First-principles data

SevenNet-0 (machine-learned potential) gives Zr2NiGa3 (R-3m) an average volume per atom of 16 A^3/atom. PBEsol gives Y₄Hf₃ZrP₄ (C2/m) an average volume per atom of 20 A^3/atom. BEEF-vdW gives SrYPt₂Zn₂ (P3̄m1) an average volume per atom of 23 A^3/atom. PBEsol predicts that Al₅N₂Sb₃ (Imm2) has an average volume per atom of 19 A^3/atom.